First-principles data

monoclinic La2InRhO6 (P2_1/c, No. 14) | DFT-r2SCAN | bulk over shear modulus: 2.90 | longitudinal sound speed: 5.86 km/s | transverse sound speed: 2.85 km/s | mean sound speed: 3.20 km/s | Debye temperature: 403 K | minimum lattice thermal conductivity: 1.1 W/(m K)
Fe7Ni5 (Cmmm) | DFT-r2SCAN (remark: metallic, and in good metals electrons carry most of the heat) | bulk over shear modulus: 2.95 | longitudinal sound speed: 5.72 km/s | transverse sound speed: 2.76 km/s | mean sound speed: 3.11 km/s | Debye temperature: 410 K | minimum lattice thermal conductivity: 1.2 W/(m K)